Simulation summary

gas-phase reaction WF5(NHMe) → WF5 + NHMe | PBE0-D3(BJ) | d(W-N) to the leaving ligand in the reactant: 1.924 Å | total Wiberg-Mayer bond index to the leaving ligand: 1.13 | relaxed stretching force constant of the bond being broken: 421 N/m | QTAIM charge of the leaving ligand in the reactant: -0.27 e | electronic dissociation energy to unrelaxed fragments: 421 kJ mol⁻¹
gas-phase reaction W(NEtMe)5 → W(NEtMe)4 + NEtMe | PBE0-D3(BJ) | d(W-N) to the leaving ligand in the reactant: 2.115 Å | total Wiberg-Mayer bond index to the leaving ligand: 0.69 | relaxed stretching force constant of the bond being broken: 182 N/m | QTAIM charge of the leaving ligand in the reactant: -0.57 e | electronic dissociation energy to unrelaxed fragments: 308 kJ mol⁻¹